Simulation summary

ωB97M-V/SMD//B3LYP-D4 with no outer waters predicts that the [Cu(C3H10N2)(H2O)]⁺ cation in water (distorted trigonal planar, singlet, ligand bound by 2 amine N; ligand, in any protonation state: 1,3-diaminopropane) has a Wiberg bond order from Cu to the ligand's amine N of 0.17 and a Wiberg bond order from Cu to water of 0.14.

ωB97M-V/SMD//B3LYP-D4 with no outer waters gives the [Cu(C4H5NO4)(H2O)]⁻ anion in water (T-shaped, singlet, ligand bound by 1 amine N and 1 carboxyl O; ligand, in any protonation state: L-aspartate) a Wiberg bond order from Cu to the ligand's amine N of 0.25, a Wiberg bond order from Cu to the ligand's carboxyl O of 0.07 and a Wiberg bond order from Cu to water of 0.17.